First-principles data

[rVV10] 1T-HfS2 (space group P-3m1), Ga substituting for Hf, 1 in 9: substitution energy = 4.5 eV
[GAM] Lu2Ir2O7 (space group Fd-3m), N substituting for O (next to 4 Lu), 1 in 28: substitution energy = 5.1 eV
[MS-PBEl] WTiSiC3 (space group No. 156), Ge replacing C (next to 1 Ti and 3 W), on 1 of 12 sublattice sites (remark: doubtful: it includes the strain energy of another functional's geometry): substitution energy = 1.2 eV
[r²SCAN+rVV10] BaCaNi4Ge2 (space group No. 187), Pt replacing Ni (6-fold site), on 1 of 16 sublattice sites (remark: doubtful: it includes the strain energy of another functional's geometry): substitution energy = -0.7 eV
[HSE06] Ag3AsO4 (space group P-43n), Pt substituting for Ag, 1 in 12: substitution energy = 1.4 eV
[PBEsol] CaY2HfP4 (space group No. 10), Nb replacing Hf, on 1 of 4 sublattice sites: substitution energy = 1.4 eV
[r2SCAN] half-Heusler MnRhSb, In replacing Sb, on 1 of 8 sublattice sites: substitution energy = 0.9 eV
[PET-OMat-S (machine-learned potential)] MoAl (space group No. 227), Ge replacing Al, on 1 of 16 sublattice sites: substitution energy = 1.1 eV
[HSE06] chalcopyrite silver aluminum sulfide (space group No. 122), Ta replacing Ag, on 1 of 10 sublattice sites: substitution energy = 3.4 eV
[r2SCAN] Sc3InAl4N8 (space group No. 8), Ge replacing Al (site 4 of 4), on 1 of 8 sublattice sites: substitution energy = 4.3 eV
[WC] Sr2ZnAl3 (space group No. 8), Ba replacing Sr (site 2 of 2), on 1 of 8 sublattice sites (remark: doubtful: it includes the strain energy of another functional's geometry): substitution energy = 0.1 eV
[r²SCAN+D3(BJ)] Pt4SSe7 (space group No. 156), Sb replacing Pt (site 4 of 4), on 1 of 12 sublattice sites: substitution energy = 0.9 eV
[PBEsol] TaS2 (space group R-3m), Mg substituting for Ta, 1 in 8 (remark: doubtful: it includes the strain energy of another functional's geometry): substitution energy = 1.2 eV
[PET-OMat-S (machine-learned potential)] PtPd9Bi2 (space group No. 123), Ni replacing Pd (site 2 of 4), on 1 of 18 sublattice sites: substitution energy = 0.7 eV
[SevenNet-l3i5 (machine-learned potential)] A15 Nb3Pt, Al replacing Pt, on 1 of 8 sublattice sites: substitution energy = 0.9 eV
[r²SCAN+D3(BJ)] LN-type zinc metastannate, Be replacing Zn, on 1 of 8 sublattice sites: substitution energy = -1.6 eV
[r²SCAN+SOC] Ti2TaNbC4 (space group No. 99), Sc replacing Ti (site 1 of 2), on 1 of 8 sublattice sites (remark: doubtful: it includes the strain energy of another functional's geometry): substitution energy = 0.5 eV
[r2SCAN] zinc aluminum selenide (space group No. 141), Te replacing Se, on 1 of 32 sublattice sites (remark: doubtful: it includes the strain energy of another functional's geometry): substitution energy = 1.1 eV
[r²SCAN+SOC] Ni3In2Se2 (space group No. 166), Te replacing Se, on 1 of 8 sublattice sites: substitution energy = 0.9 eV
[r2SCAN] Sr7H12Cl2 (space group No. 174), K replacing Sr (3-fold site), on 1 of 14 sublattice sites: substitution energy = 3.8 eV
[PBEsol] Ti2Ir2Au (space group No. 127), Co replacing Ir, on 1 of 12 sublattice sites: substitution energy = 0.7 eV
[rVV10] Hf2TaS4Te2 (space group No. 156), Se replacing Te (next to 3 Ta), on 1 of 8 sublattice sites: substitution energy = -0.7 eV
[PET-OMAD-S (machine-learned potential)] Zr2TiMoC4 (space group No. 160), P replacing C (next to 3 Mo and 3 Zr), on 1 of 16 sublattice sites (remark: doubtful: the cell, or its vacuum, may be too small for this result): substitution energy = -0.1 eV
[rSCAN] TiSi2 (space group C2/c), Pd substituting for Si (12-fold site), 1 in 20 (remark: doubtful: it includes the strain energy of another functional's geometry): substitution energy = 0.1 eV